First-principles data

With r2SCAN+rVV10//rev-vdW-DF2, we obtain for Al(CH3)3* → Al(CH3)2* + CH3* on Ru(0001) precovered with 13.8 Al atoms/nm² (1.02 nm² cell) (remark: the same calculation in rev-vdW-DF2 missed its lab check on clean surfaces' barriers; the surface itself rearranges; the top lies below the separated reactants or products) an E_a,app (from the gas-phase reactant) of -0.71 eV.

With optB88-vdW//rev-vdW-DF2, we obtain for the transfer of one hydrogen atom from CH3OH* to the surface, leaving CH3O*, on Mo(110) initially covered with 2.3 Cp rings/nm² (1.75 nm² cell) (remark: the same calculation in rev-vdW-DF2 missed its lab check on clean surfaces' barriers; the barrier may be too high, as the path starts above the reactants' lowest state; any barrier to entering the layer is left out) an E_a,app (from the gas-phase reactant) of -0.34 eV.

With optB88-vdW//rev-vdW-DF2, we obtain for the reaction N2H4* → NH2NH* + H* on Rh(111) precovered with 3.0 CH2CHCH2 per nm² (1.01 nm² cell) (remark: the same calculation in rev-vdW-DF2 missed its lab check on clean surfaces' barriers; any barrier to entering the layer is left out) an E_a,app (from the gas-phase reactant) of -0.31 eV.

Calculations on the reaction Ir(acac)3* → Ir(CH3C(O)CC(CH3)O)(acac)2* + H* on Ir(111) precovered with 1.9 acac per nm² (1.61 nm² cell, acac: acetylacetonate) with optB88-vdW//rev-vdW-DF2 (remark: the same calculation in rev-vdW-DF2 missed its lab check on clean surfaces' barriers; the barrier may be too high, as the path starts above the reactants' lowest state; any barrier to entering the layer is left out) yield an E_a,app (from the gas-phase reactant) of -0.23 eV.

Calculations on the reaction HCHO* → CH2* + O* on Si-terminated C49-TiSi2(021) (axes a < c < b) with RPBE//rev-vdW-DF2 yield an E_a,app (from the gas-phase reactant) of -0.46 eV.